Computed values

r²SCAN predicts that a neutral nickel-on-copper antisite (Ni_Cu) in tetragonal Ni-Cu-Al compound Ni₂CuAl₃ (space group P4mm, no. 99) (24-atom cell, from the pure elements) (remark: doubtful: it includes the strain energy of another functional's geometry) has an E_form of -0.30 eV.

BLYP+D3(BJ) predicts that wurtzite CdSe (space group P63mc) has a ΔEf of -0.57 eV/atom. Experiment gives it a formation enthalpy of -145.62 kJ/mol.